| Crystal | Symmetry | Case | Method | Result |
|---|---|---|---|---|
| Si4TiV(010) | Amm2, No. 38 | 5.2 Å thick film | PBE | WF 4.50 eV |
| CHfN2Ti2 | I4/mmm, No. 139 | - | r2SCAN | unit cell dimension a 3.123 Å; lattice constant c 13.00 Å |